First-principles data

* Mn<sub>4</sub>Zn<sub>3</sub>GaGe<sub>4</sub> (Amm2): DFT-PBEsol (remark: without LO-TO splitting) ω<sub>max</sub>(Γ) 282 cm⁻¹
* Hf2MoCu (P4/mmm): DFT-PBEsol lowest Γ-point phonon frequency excluding acoustic modes (imaginary reported as negative) 84.67 cm⁻¹, ab-plane electron-phonon resistivity at 300 K 23.79 μΩ·cm, c-axis resistivity due to electron-phonon scattering at 300 K 24.47 μΩ·cm, λ<sub>e</sub>-ph 0.559, mean free path l<sub>e</sub> of conduction electrons at 300 K 4.273 nm
* CaZnP (C2/m), +1% [010] uniaxial strain: DFT-HSE06 (remark: without LO-TO splitting) ω<sub>max</sub>(Γ) 285 cm⁻¹
* TiMnRhSi (F-43m): DFT-r2SCAN lowest Γ-point phonon frequency excluding acoustic modes (imaginary reported as negative) 272.0 cm⁻¹
* Mn<sub>2</sub>CrSn (F-43m): optB88-vdW (remark: doubtful) magnetic moment per atom 0.75 Bohr magnetons per atom
* Hg<sub>3</sub>S<sub>2</sub>Se (Imm2): PET-MAD-S 1.6 (machine-learned potential) (remark: without LO-TO splitting) ω<sub>max</sub>(Γ) 266 cm⁻¹
* barium metaniobate (BaNb<sub>2</sub>O<sub>6</sub>) (P4/mmm): TM E<sub>form</sub> -2.90 eV/atom
* SrGa<sub>4</sub>Se<sub>7</sub> (C2/c): vdW-DF2 (remark: doubtful: the gap is so narrow that the bands may be inverted) CBM effective mass 0.15 m_0